Calculated properties

ZrTiSi2 in Pmn21, Ta substituting for Ti, 12.5% Ta
functional: PBEsol
D(E) averaged from about 0.4 eV below to about 0.4 eV above E_F: 0.364 states/eV per atom

BaPtP in P2_13, barium-site potassium, 1 in every 8 substituted
functional: LDA
D(E) averaged from about 0.4 eV below to about 0.4 eV above E_F: 0.393 states/eV per atom

Co2NiSi6 in P-3m1
functional: LDA
D(E) averaged from about 0.4 eV below to about 0.4 eV above E_F: 0.227 states/eV per atom

SnGe3 in P63mc, neutral Ge vacancy (next to 1 Ge and 3 Sn), 32-atom cell
functional: rSCAN
D(E) averaged from about 0.4 eV below to about 0.4 eV above E_F: 0.199 states/eV per atom

Sr2HfRuO6 in I4/m
functional: PBEsol
D(E) averaged from about 0.4 eV below to about 0.4 eV above E_F: 0.290 states/eV per atom
spin polarization near E_F: -65.30 %
maximum atom-resolved spin moment: 1.059 μ_B

YFe2Si2 in I4/mmm, silicon-site antimony, 1 in every 10 substituted
functional: PBEsol
remark: doubtful
D(E) averaged from about 0.4 eV below to about 0.4 eV above E_F: 0.821 states/eV per atom

RhCu2Ni in Pmm2
functional: PBE
D(E) averaged from about 0.4 eV below to about 0.4 eV above E_F: 1.093 states/eV per atom

GaAl3 in C2/m, B substituting for Ga, 1 in 9
functional: PBE
D(E) averaged from about 0.4 eV below to about 0.4 eV above E_F: 0.385 states/eV per atom

CaHfAs2 in R-3m, neutral Ca vacancy, under -0.5% of biaxial strain in the (0001) plane ({111} on the underlying cubic axes), 28-atom cell
functional: PBEsol
D(E) averaged from about 0.4 eV below to about 0.4 eV above E_F: 0.249 states/eV per atom

Hf2WTi2C5 in R3m, carbon-site boron (site 1 of 5), doped with 6.67% boron
functional: PBEsol
D(E) averaged from about 0.4 eV below to about 0.4 eV above E_F: 0.250 states/eV per atom

Ru2TaNbO8 in Immm
functional: LDA
D(E) averaged from about 0.4 eV below to about 0.4 eV above E_F: 0.645 states/eV per atom

MnCoPt3Ni3 in P-4m2
functional: LDA
D(E) averaged from about 0.4 eV below to about 0.4 eV above E_F: 1.353 states/eV per atom
spin polarization near E_F: 42.18 %
maximum atom-resolved spin moment: 2.829 μ_B